First-principles data

Calculations on Ru(PhEt)(chd) adsorbed on Ru(0001) precovered with 7.5 CO per nm² (1.59 nm² cell, PhEt: ethylbenzene, chd: 1,3-cyclohexadiene) with rev-vdW-DF2 (remark: this method missed its lab check on clean surfaces) yield an adsorption energy E_ads (negative = bound) of -1.97 eV and a shift in adsorption energy vs. the clean surface (positive if weaker) of -0.03 eV.